Simulation summary

1. monoclinic Hg₃ZnS₃Te (Pm): MACE-MPA-0 (machine-learned potential) incompressibility 43 GPa